Calculated properties

Au6Cu5 (Immm) / MACE-MPA-0 (machine-learned potential) / bulk modulus B<sub>0</sub>: 118 GPa
MgLaNi<sub>2</sub>P<sub>2</sub> (P-3m1, #164) / SevenNet-l3i5 (machine-learned potential) / bulk modulus B<sub>0</sub>: 129 GPa
Sc<sub>8</sub>Au<sub>6</sub>CdIn (C2/m, #12) / PET-OMAD-S (machine-learned potential) / bulk modulus B<sub>0</sub>: 100 GPa
Pt16BiP (C2/m) / PBEsol / bulk modulus B<sub>0</sub>: 230 GPa
LaSc4Ga5 (P4/mmm) / PET-OMAD-S (machine-learned potential) / bulk modulus B<sub>0</sub>: 75 GPa
AuAg<sub>2</sub>In<sub>4</sub> (C2/m, #12) / PET-OMAD-S (machine-learned potential) / bulk modulus B<sub>0</sub>: 69 GPa
Hf<sub>3</sub>Ru<sub>4</sub>Sb (R-3m, #166) / SevenNet-0 (machine-learned potential) / bulk modulus B<sub>0</sub>: 197 GPa
In<sub>2</sub>B<sub>2</sub>Al<sub>3</sub>As<sub>7</sub> (R3m, #160) / PET-OMat-S (machine-learned potential) / bulk modulus B<sub>0</sub>: 66 GPa
Ga<sub>2</sub>STe<sub>2</sub> (Imm2, #44) / PBEsol / bulk modulus B<sub>0</sub>: 27 GPa
TaCoPd<sub>6</sub> (P-6m2, #187) / PET-OMat-S (machine-learned potential) / bulk modulus B<sub>0</sub>: 184 GPa
Ti<sub>2</sub>Nb<sub>3</sub>Co<sub>5</sub> (P4/mmm, #123) / r²SCAN / bulk modulus B<sub>0</sub>: 212 GPa
FeCo<sub>4</sub>Ni<sub>4</sub> (I4/mmm, #139) / EAM (force field) / bulk modulus B<sub>0</sub>: 172 GPa
Ag3Cu3Ga2 (Pmmm) / PET-OMat-S (machine-learned potential) / bulk modulus B<sub>0</sub>: 99 GPa
RbAgHgSe<sub>2</sub> (I-4m2, #119) / PET-OMAD-S (machine-learned potential) / bulk modulus B<sub>0</sub>: 27 GPa
TiRuNiSi<sub>3</sub> (R3m, #160) / PET-OMat-S (machine-learned potential) / bulk modulus B<sub>0</sub>: 160 GPa
Y<sub>4</sub>Ta<sub>3</sub>NbO<sub>16</sub> (C2, #5) / MACE-MPA-0 (machine-learned potential) / bulk modulus B<sub>0</sub>: 132 GPa
Ag6AlSn3 (Cm) / PET-OMAD-S (machine-learned potential) / bulk modulus B<sub>0</sub>: 73 GPa
HfZr<sub>4</sub>N<sub>4</sub> (I4/m, #87) / PET-OMat-S (machine-learned potential) / bulk modulus B<sub>0</sub>: 205 GPa
KU<sub>2</sub>S<sub>6</sub> (Immm, #71) / MACE-MPA-0 (machine-learned potential) / bulk modulus B<sub>0</sub>: 41 GPa
Be<sub>2</sub>ZnSe<sub>2</sub>Te (I-4m2, #119) / PBEsol / bulk modulus B<sub>0</sub>: 68 GPa
TiIr<sub>2</sub>B<sub>4</sub> (Immm, #71) / PET-OMat-S (machine-learned potential) / bulk modulus B<sub>0</sub>: 282 GPa
HfZr<sub>2</sub>N<sub>2</sub> (Immm, #71) / PET-OMAD-S (machine-learned potential) / bulk modulus B<sub>0</sub>: 185 GPa
Ag2ZnSnS2Te2 (Ama2) / MACE-MPA-0 (machine-learned potential) / bulk modulus B<sub>0</sub>: 36 GPa
CaMgC<sub>2</sub>N<sub>4</sub> (R-3m, #166) / PBEsol / bulk modulus B<sub>0</sub>: 86 GPa